DFT results

fluorinated monoclinic HfO2(-111) surface at a F coverage of 18.3 nm⁻², ligand transfer F* + GaCl3 → Cl* + GaFCl2, which hands Cl to a top Hf atom (originally bonded to 5 F and 3 O), 1.31 nm² slab cell
functional: r²SCAN+rVV10
remark: the starting site has a lower form; the surface is metastable, as it has a lower form
ZPE contribution to the adsorption energy of the unreacted adsorbed state: 0.03 eV

the reaction Ru(PhEt)(chd)* → Ru(chd)* + PhEt* on Ru(0001) precovered with 5.0 H per nm², 1.59 nm² cell, PhEt: ethylbenzene, chd: 1,3-cyclohexadiene
functional: harmonic transition-state theory on rev-vdW-DF2
remark: this method missed its lab check on clean surfaces' barriers; the search may have missed a lower arrangement of the layer; the path may rise further; any barrier to entering the layer is left out; only an estimate, as no saddle converged; may be too fast, as any rise to the separated fragments isn't counted
log10(sr) at 300 °C, with sr the reactive sticking coefficient without blocking by the layer: 0.0

perovskite cell of 4 SrTiO3 units with 1 of its strontium atoms replaced by barium, (001)-oriented film under +1% biaxial strain, space group Pm, pseudocubic axes with a ≤ b
functional: LDA
remark: the same calculation in r2SCAN+rVV10 missed its lab check; for one orientation of the dopants; the cell is polar, so this may be a frozen ferroelectric's response; r2SCAN+rVV10 missed a lab check of how strain shifts anatase's soft mode; omits the quantum motion that keeps real SrTiO3 non-polar
frequency of the soft mode polarized along a: 102 cm-1
b-axis soft-mode frequency: 102 cm-1
soft-mode wavenumber along c: 98 cm-1
ratio of the soft-mode dielectric strength to the ionic permittivity along a: 0.18
fraction of the b-axis ionic permittivity due to the soft mode: 0.13
Δε_soft/ε_ion along c: 0.26

amorphous SiO2 surface with 4.1 OH groups per nm², band of the bend of OH bonded to Si (mixed with the Si-O stretch of OH bonded to Si; the 3rd highest in wavenumber of 4 such; 2 modes per cell), 1.5 nm² per periodic cell
functional: HSE06-D3(BJ)
remark: not checked against measurements; one small patch, and a learned potential made the glass
IR intensity per cell from the dynamic dipole normal to the surface: 260 km/mol

(111) surface of iridium with 25% of its fcc hollows occupied by oxygen in a 2×2 superstructure, C atom (bonded to 3 H and S) of intact adsorbed MeSH, surface coverage 0.98 nm⁻²
functional: RPBE ΔSCF on r²SCAN+rVV10 geometries
remark: not checked against measurements
core-level C 1s binding-energy shift (relative to C bonded to 3 H and S in gaseous MeSH, after adding the adsorbate-free surface's work function): -1.28 eV

an extra N atom in amorphous TiSi, in one cell, at the highest saddle of the easiest endless path, with nearby atoms Si 1.81, Si 1.89, Ti 2.03, Ti 2.07, Ti 2.24 Å away, without zero-point energy
functional: r²SCAN
remark: not checked against measurements; for H in metallic glasses such barriers are mostly above the measured ones; a learned potential made the glass
permeation activation energy (per atom, referenced to gas-phase N2): 0.21 eV
diffusivity activation energy (Ea): 2.59 eV

gaseous FeF2(CO)2⁺, cation of: dicarbonyldifluoroiron
functional: ωB97M-V//ωB97X-D3(BJ)
remark: a ground state's spin is unsure
multiplicity of the electronic ground state: 6

a-Ga-Zn-O (cation ratio Ga:Zn = 2:1), O atom (bonded to 1 Ga and 2 Zn at 1.83 to 1.95 Å), melt-quench model no. 2, without defects
functional: LAK on r²SCAN geometries
remark: such values missed their lab check; a learned potential made the glass
NQCC C_Q for ¹⁷O: 5.37 MHz

amorphous Al2O3 on amorphous InGaZnO4, O atom (bonded to 1 Ga at 1.82 Å, 1 Al at 1.82 Å and 1 In at 2.15 Å; 2.6 Å from the defect's centre; 0.2 Å into the amorphous Al2O3 from the interface) at an O vacancy with added N (charge -1; 2.6 Å into the amorphous Al2O3 from the interface) in a stack
functional: HSE06
remark: one small model of the interface; includes a wider rearrangement of the stack
ground-state O partial charge from intrinsic atomic orbitals: -0.84 e

rhombohedral GaInO4Zn (R3m, rhombohedral), Fe substituting for Zn (Fe_Zn), ordered structure, charge state +2, 4 unpaired electrons, free-carrier scattering neglected, defect concentration 1 × 10²⁰ cm⁻³
functional: r²SCAN + T-matrix and Boltzmann transport
remark: this method missed its lab check on dopants that give free carriers; the defect's scattering is probably a little low; leaves out scattering by the defect's spin or reorientation; the real, disordered material conducts heat much less well
average phonon-defect relaxation rate 1/τ at 0.5 THz, force-constant change only: 0.029 ns⁻¹
average phonon-defect relaxation rate 1/τ at 1 THz, force-constant change only: 0.39 ns⁻¹
average phonon-defect relaxation rate 1/τ at 1.5 THz, force-constant change only: 2.5 ns⁻¹
average phonon-defect relaxation rate 1/τ at 2 THz, force-constant change only: 34 ns⁻¹
average phonon-defect relaxation rate 1/τ at 3 THz, force-constant change only: 50 ns⁻¹
average phonon-defect relaxation rate 1/τ at 4 THz, force-constant change only: 49 ns⁻¹

porous low-k organosilicate glass (SiCOH) with two methyl groups per three Si atoms (simulated as Si27C18O45H54), one CO2 molecule, at the limiting aperture of a single model cell, centered 2.25 Å from the closest atom of the undeformed glass, with a nearest contact of 2.63 Å from diffusant O to network H
functional: transition-state theory on r²SCAN+rVV10
remark: not checked against measurements; the glass is a bond-switching model; the gas only turns or shifts at the saddle; the top is approximate, as no saddle converged; uncertain by an order of magnitude or more; a real film may be far more permeable
log10 of that cell's dilute-gas permeability in mol/(m s Pa) at 200 °C: -12.5
log10 of that cell's dilute-gas permeability in mol/(m s Pa) at 400 °C: -12.9

2×1-reconstructed Si(100) slab with both atoms of every dimer singly Cl-terminated, surface Si atom (bonded to 4 Si and Cl; 2.9 Å below the adsorbate-free surface's top heavy atom) beside intact adsorbed 1,3-dimethylimidazol-2-ylidene, surface coverage 0.85 nm⁻²
functional: HSE06 ΔSCF on r²SCAN+rVV10 geometries
remark: a bond of the surface opens
Si 2p3/2 core ionization energy (relative to the vacuum level of the surface with no adsorbate, calibrated using one experimental peak): 105.49 eV
Si 2p3/2 binding energy shift relative to the substrate peak: 0.42 eV

Ta on Mo's site beside O on S's site in free-standing monolayer 2H-MoS2
functional: HSE06
remark: a lower bound, as the guest's own compounds aren't counted; not checked against measurements
neutral defect formation energy under Mo-rich conditions (Ta referenced to bcc Ta, O to O2 gas): -3.19 eV
neutral defect formation energy under S-rich conditions (Ta referenced to bcc Ta, O to O2 gas): -4.65 eV

clean TiN(100) slab, C atom (in C3H8N; bonded to 3 H and C) of the adsorbed product of the step Hf(NEtMe)4 → Hf(NEtMe)3* + NEtMe*, surface coverage 0.86 nm⁻²
functional: PBEsol ΔSCF on r²SCAN+rVV10 geometries
remark: its lab check passed, but had no case like this; the product may have lower forms; the hole is probably overscreened in this small cell
carbon 1s electron binding energy below the Fermi level after calibration against a single experimental peak: 285.69 eV

the reaction CH3N(C)CH3* → CH3N(C)CH2* + H* on Rh(111)
functional: harmonic transition-state theory on optB88-vdW//rev-vdW-DF2
remark: the same calculation in rev-vdW-DF2 missed its lab check on barriers
200 °C forward rate constant, log10(k/s⁻¹): 0.1
300 °C forward rate constant, log10(k/s⁻¹): 2.2
400 °C forward rate constant, log10(k/s⁻¹): 3.7
log10 of the reverse rate constant in s⁻¹ at 300 °C, per site at unit coverages: 6.8

gas-phase reaction e + ZrH4 → ZrH3 + H⁺ + 2e
functional: ωB97M-V//ωB97X-D3(BJ)
remark: not checked against measurements
thermodynamic energy threshold E_thr at 0 K: 16.52 eV

first transition state in the aqueous cleavage of the Si-N bond of Si(OSiH3)3-NHSiH3 (a cluster model of silicon oxynitride) by acid hydrolysis with H3O⁺, 3 further explicit waters, etchant at 1 mol/L, associative path; at this point: Si-O forms
functional: ωB97M-V/SMD//B3LYP-D4
Wiberg index of the scissile Si–N bond to the leaving group: 0.52
central Si atomic charge (IAO): 1.89 e
leaving N atom charge (IAO): -0.95 e
Wiberg index of the developing Si···O bond: 0.18

ZnMe2 adsorbed on bare Cu(111), coverage 1.14 per nm², reacted: split into ZnCH3 (on Cu) and CH3 (on Cu), 1 Zn-C bond opened
functional: rev-vdW-DF2
shortest bond length between an Zn atom of the adsorbate and an Cu atom of the surface: 2.49 Å

isolated Ru adatom on a pseudomorphic Ag monolayer on Mo(110)
functional: r²SCAN+rVV10
remark: the clean slab's structure differs between functionals; the added element's arrangement is assumed
shortest distance to an Ag atom at the most stable adsorption site: 2.65 Å
adatom height at the lowest-energy site, relative to the outermost atom of the clean surface: 1.92 Å
net Bader charge at the lowest-energy adsorption site: 0.12 e
magnitude of the Hirshfeld atomic spin population N↑ − N↓ of the adatom at the minimum-energy site: 2.70 Bohr magnetons

P21/c monoclinic phase of ZrO2 with La dopants on 6.25% of cation sites and Nb co-dopants on 6.25%, relaxed lattice parameters and positions (zero stress), one Zr28La2Nb2O64 SQS, no configurational averaging
functional: LDA
remark: not checked against measurements
shortest edge length of the pseudo-cubic unit cell: 5.112 Å
intermediate pseudocubic lattice constant: 5.213 Å
long-axis lattice parameter of the pseudocubic cell: 5.246 Å

β-Ga2O3 (C2/m) with Zr on 2.5% of the Ga sites (9.5×10²⁰ cm⁻³), periodic array of neutral dopants, site beside 6 O, at the undoped r2SCAN lattice, no spin-orbit coupling
functional: LAK on r²SCAN geometries
remark: not checked against measurements
EF − EC: 0.992 eV

OH-terminated amorphous Al2O3 (7.2 OH nm⁻²), bis(tert-butylimido)bis(dimethylamido)molybdenum adsorbed on a full inhibitor layer of butylphosphonic acid (bound by BuPO3H2 + OH* → PC4H10O3* + H2O; 5.4 per nm²), less one molecule per cell,, in-plane cell area 1.11 nm²
functional: HSE06-D3(BJ)//r²SCAN+rVV10
remark: not checked against measurements; crowded by its periodic images; one patch of a glass that a learned potential made; the reference layer relaxed to a lower form; the slab has a lower form
molecular adsorption energy, E(surface + molecule) − E(surface) − E(molecule): -0.88 eV

SiF4 on the hydroxylated (-111) facet of monoclinic-phase ZrO2 bearing 4.5 bridging OH nm⁻², molecular adsorption, coverage 0.75 nm⁻²
functional: ωB97M-V//r²SCAN+rVV10
remark: not checked against measurements; a bond of the surface opens
adsorption energy E_ads (negative = exothermic): -2.54 eV

Si (Fd-3m) doped with 1.56 at.% substitutional Sb (7.7×10²⁰ cm⁻³), neutral dopants on a regular lattice, r2SCAN cell of the dopant-free crystal, SOC off
functional: LAK on r²SCAN geometries
remark: not checked against measurements
number of conduction-band electrons per donor: 1

cubic TaN(100) + 2.6 Cl/nm² (adsorbed on the bare surface), reaction HCl(g) → Cl(surface) + 1/2 H2(g), 0.77 nm² slab cell
functional: rev-vdW-DF2//r²SCAN+rVV10
remark: not checked against measurements; the starting surface has a lower form
mean energy of reaction for building up this coverage from zero: -1.91 eV

β-Si3N4(0001) with 6.0 × 10¹⁴ cm⁻² OH and 6.0 × 10¹⁴ cm⁻² NH, bis(ethylcyclopentadienyl)ruthenium adsorbed on a full inhibitor layer of (dimethylamino)trimethylsilane (bound by SiMe3(NMe2) + H* → SiC3H9* + C2H7N; 2.0 per nm²), in-plane cell area 1.50 nm²
functional: HSE06-D3(BJ)//r²SCAN+rVV10
remark: not checked against measurements; the slab has a lower form
molecular adsorption energy, E(surface + molecule) − E(surface) − E(molecule): -0.70 eV

NiAl (Pm-3m), free-standing 1.07 nm thick (111) film, 13 atomic layers, both faces Al-terminated, with 7.1 O atoms/nm² adsorbed in an ordered layer on the top face, 300 K, current along [1-21]
functional: PBEsol on rescaled r²SCAN geometries
remark: not checked against measurements
ballistic electrical conductance per unit width with a rigid -0.2 eV shift of the Fermi level: 6.77 G₀/nm
ballistic electrical conductance per unit width with a rigid -0.1 eV shift of the Fermi level: 7.46 G₀/nm
ballistic electrical conductance per unit width with a rigid +0.1 eV shift of the Fermi level: 6.65 G₀/nm
ballistic electrical conductance per unit width with a rigid +0.2 eV shift of the Fermi level: 6.93 G₀/nm

Si impurity at the coincidence interface of (111)-oriented Cu and (0001)-oriented Ru, one impurity atom per 0.72 nm², near-coincidence match of 13:12 surface cells, in-plane rotation 16.1°, misfit accommodated by straining the ruthenium -2.7% and -2.7%
functional: r²SCAN
remark: not checked against measurements; an idealized interface, with no sites tried inside the Ru
E_seg at the most favorable segregation site, relative to a substitutional site in bulk Cu (negative if bound): -0.51 eV

gas-phase dissociation Al(CF3)Cl⁺ (rearranged) → AlCl⁺ + CF3
functional: ωB97M-V//ωB97X-D3(BJ)
remark: not checked against measurements
ΔE_diss(0 K): 4.12 eV

c-BP, interstitial Ru (Ru_i)
functional: r²SCAN
remark: the spin is unsure; a lower state may be missing
N_unpaired (q = +2): 0.0
N_unpaired (q = +1): 1
N_unpaired (q = 0): 2
N_unpaired (q = -1): 1
local magnetic moment on the Ru atom in charge state +1, within its PAW sphere: 0.45 Bohr magnetons
local magnetic moment on the Ru atom in charge state 0, within its PAW sphere: 0.79 Bohr magnetons

gaseous BCl(NH2), name: amidochloroboron
functional: CCSD(T)//ωB97X-D3(BJ)
remark: not checked against measurements
VIE: 8.35 eV
AIE: 6.86 eV
vertical electron affinity: 0.35 eV
AEA: 0.73 eV
anion vertical electron detachment energy (VEDE): 1.31 eV

gas-phase reaction Zn(NMe2)(OiPr) → Zn(NMe2) + OiPr
functional: ωB97M(2)//PBE0-D3(BJ)
remark: not checked against measurements
BDE at 298 K: 373.3 kJ/mol